According to r²SCAN, Mg3La3CoPd2 (space group P-62m) has a heat of formation of -0.40 eV/atom.

According to r²SCAN, Re3Cr2 (space group P4/mmm) has a heat of formation of 0.15 eV/atom.

At the PBEsol level, Y2PbSi (space group Amm2) shows a heat of formation of -0.68 eV/atom.

At the r²SCAN level, Ga2AlP3 (space group Cm) (ordering with Cm symmetry, 50% of pairs unlike) shows a heat of formation of -0.59 eV/atom.

According to PBEsol, GeSi7C2 (space group Cm) has a heat of formation of 0.24 eV/atom.

At the optPBE-vdW level, Cu2ZnTiS2Se2 (space group Ama2) (remark: doubtful: it includes the strain energy of another functional's geometry) shows a heat of formation of -0.66 eV/atom.

At the LDA level, LuPt2Ni (space group P4/mmm) (remark: doubtful: it includes the strain energy of another functional's geometry) shows a heat of formation of -0.86 eV/atom.

According to SG4, Hf2ZrS3Te3 (space group P3m1) (remark: doubtful: it includes the strain energy of another functional's geometry) has a heat of formation of -1.16 eV/atom.

According to RPA@r2SCAN, Ga2AlN2P (space group P3m1) has a heat of formation of -0.57 eV/atom.

At the MACE-MPA-0 (machine-learned potential) level, LuAgP2 (space group P4/nmm) shows a heat of formation of -0.69 eV/atom.

At the PBEsol level, Al3PAs2 (space group I-4m2) shows a heat of formation of -0.48 eV/atom.

At the HSE06 level, LaAgO (space group P4/nmm) (remark: doubtful: it includes the strain energy of another functional's geometry) shows a heat of formation of -2.09 eV/atom.

According to mBEEF, MnFeAu4Zn2 (space group P4/mmm) (remark: doubtful: it includes the strain energy of another functional's geometry) has a heat of formation of -0.25 eV/atom.

According to PBEsol, InGaMgO4 (space group R3m) has a heat of formation of -2.11 eV/atom.

According to PET-MAD-S 1.6 (machine-learned potential), LiAuAl2Se4 (space group I-42m) has a heat of formation of -0.90 eV/atom.

At the SCAN+rVV10 level, Ge2BiO3 (space group C2/m) (remark: doubtful: it includes the strain energy of another functional's geometry) shows a heat of formation of -1.06 eV/atom.

According to SevenNet-l3i5 (machine-learned potential), CaLa3Ni2Si2 (space group P1) (remark: doubtful: it relaxed to a cell whose proportions differ from the given one's by over 8%) has a heat of formation of -0.55 eV/atom.

At the PET-OMAD-S (machine-learned potential) level, TiTa2VC4 (space group R3m) shows a heat of formation of -0.72 eV/atom.

At the r2SCAN+SOC level, Ba2ZnGa (space group Imm2) (remark: doubtful: it includes the strain energy of another functional's geometry) shows a heat of formation of -0.29 eV/atom.

According to PET-OMAD-S (machine-learned potential), BaRu2SiP (space group I4mm) has a heat of formation of -0.79 eV/atom.

According to r²SCAN, Zr5Sn2C3 (space group R-3m) has a heat of formation of -0.97 eV/atom.

At the PBEsol level, LaTaN2O (space group Fmmm) (initial structure: Fmmm) shows a heat of formation of -2.08 eV/atom.

As measured, ZrO2 (monoclinic, P21/c) has a formation enthalpy of -1101 kJ/mol. According to PBEsol, anatase-type ZrO2 (space group I41/amd) has a heat of formation of -3.52 eV/atom.

According to OFR2, CeSc2In3 (space group P4/mmm) (remark: doubtful: it includes the strain energy of another functional's geometry) has a heat of formation of -0.47 eV/atom.

At the PET-OMat-S (machine-learned potential) level, Mn2Fe2PtNi3 (space group I4mm) shows a heat of formation of -0.10 eV/atom.

At the MACE-MPA-0 (machine-learned potential) level, MnPtNi4 (space group C2/m) shows a heat of formation of -0.13 eV/atom.

According to HSE06, CaLaCo4Ge4 (space group P4/mmm) has a heat of formation of -0.33 eV/atom.

At the GAM level, Y2NiO4 (space group I4/mmm) shows a heat of formation of -2.11 eV/atom.

At the optB88-vdW level, Sr2HfH8 (space group C2/m) (remark: doubtful: it includes the strain energy of another functional's geometry) shows a heat of formation of -0.42 eV/atom.

Measurements on Zn3P2O8 (phase not stated) find a formation enthalpy of -2.306 eV/atom (298 K). At the r²SCAN level, Zn3P2O8 (space group Cmce) shows a heat of formation of -2.13 eV/atom.

At the mBEEF level, MnRuBr6 (space group C2/m) (remark: doubtful: it includes the strain energy of another functional's geometry) shows a heat of formation of -0.65 eV/atom.

According to PET-OMat-S (machine-learned potential), CrPt6P (space group P4/mmm) has a heat of formation of -0.08 eV/atom.